Calculated properties

r²SCAN gives EuCu₄As₂ (R3̄m, #166) a highest magnetic moment on any atom of 6.74 μB, a saturation magnetization of 0.71 T, a magnitude of the spin polarisation of the Fermi-level density of states of 41 % and an E(lowest non-FM order) − E(FM) of 5 meV per magnetic atom. GGA-PBE predicts that CsScRh₅As₂ (P4/mmm, #123) has a net magnetization of 0.0 Bohr magnetons per atom. a learned potential, on slabs that it relaxed and DFT didn't gives strontium fluoroberyllate (I4₁/amd, #141) a ⟨γ⟩_Wulff (MLIP-relaxed slabs, not DFT-relaxed) of 0.56 J m-2, a fractional contribution of the dominant facet family to the Wulff surface area, using MLFF-relaxed rather than DFT-relaxed slabs of 56 %, an equilibrium crystal shape (ECS) flatness (slabs relaxed by ML potential, not DFT) of 1, an equilibrium morphology elongation (slabs optimised with an ML potential, not with DFT) of 1.66 and a Wulff particle sphericity Ψ (surface slabs relaxed by a machine-learning force field, not DFT) of 0.87. r²SCAN gives Cu3Au-type La₃In a crystallographic density Dx of 6.73 g cm⁻³, an energy above the lowest-energy combination of other phases of 6 meV per atom, an atomization energy per atom of 3.93 eV atom⁻¹ and a DOS at the Fermi level of 1.18 per eV per atom.